Calculations on Ni substituting for Ge in α-quartz GeO2 (P3121) (16.7% Ni) with DFT-HSE06 yield a unit-cell edge length a of 5.077 Å, a length of lattice vector c of 5.705 Å, a mean dopant-site bond length (CN = 4) of 1.782 Å and a ΔV_atom/V_atom of 0.611 %.

Calculations on a (001)-oriented surface of MnGa12 (Im-3) (7.5 Å film) with DFT-PBEsol yield a vacuum work function of 4.16 eV.

With DFT-r2SCAN, we obtain for the (100) surface of LaCo2Ga5 (Immm) (6.0 Å film) an E_surf of 1.38 J/m^2.

With DFT-PBEsol, we obtain for Mg substituting for Pb in Zr5Pb3 (P63/mcm) (1 in 12) a substitution energy of 1.40 eV.

Calculations on the point defect Cd_Bi in bismuth oxyselenide (Bi2O2Se) (I4/mmm) (1 in 10) with DFT-PBEsol yield a highest spin moment of any atom of 0.174 μ_B.

Calculations on the neutral point defect Ca_Zn in Ca2Rh3Zn (R-3m) (24-atom cell) with DFT-HSE06 yield an average DOS within approximately ±0.4 eV of the Fermi level of 0.401 states/eV per atom.

With MACE-MPA-0 (machine-learned potential), we obtain for Mg substituting for In (6-fold site) in Sr2In (P31m) (1 in 9) (remark: doubtful: it relaxed to a cell whose proportions differ from the given one's by over 8%) a substitution energy of 1.09 eV.

Calculations on a (001)-oriented surface of BiF2Cl (Cmcm) (14.3 Å film) with DFT-HSE06 yield an E_surf of 0.21 J/m^2.

Calculations on Zr2Co2Au (P4/mbm) with MACE-MPA-0 (machine-learned potential) yield a formation energy of -0.43 eV per atom.

Calculations on a (100)-oriented surface of Ca2Pd2Cu (Immm) (8.5 Å film) with mBEEF yield an average DOS within approximately ±0.2 eV of the Fermi level of 0.288 states/eV per atom.

Calculations on the neutral point defect Va_Ba (12-fold site) in Ba2CaAu (R3m) (28-atom cell, from the pure elements) with DFT-PBEsol yield a defect formation enthalpy ΔHf of 0.94 eV.

With DFT-HSE06, we obtain for As substituting for Te (2-fold site) in a sheet of GeTe (1 in 16) a vacuum work function of 4.78 eV.

With DFT-PBEsol, we obtain for a (110)-cut slab of Rh4Pt5 (about 12 Å thick ({100} on the underlying cubic axes)) an average DOS within approximately ±0.2 eV of the Fermi level of 1.878 states/eV per atom.

Calculations on CoNiPtCu4 (C2/c) with MACE-MPA-0 (machine-learned potential) yield a volume of 12.3 A^3/atom.

Calculations on TiRu4Si2Ge (Pmmm) with LAK yield a formation energy of -0.62 eV per atom.

With DFT-PBEsol, we obtain for a (001)-cut slab of Y2PtSi (about 7 Å thick (on the ordered crystal's own axes), with Lu for the outermost Y) an average DOS within approximately ±0.2 eV of the Fermi level of 0.448 states/eV per atom.